Computed values

compound  symmetry  theory  remark  mixing energy relative to Pd3Sn and Pd3Hf in the Pm-3m structure [meV atom⁻¹]
intermetallic Pd6HfSn  Fm-3m, #225  HSE12s  doubtful: it includes the strain energy of another functional's geometry  9.777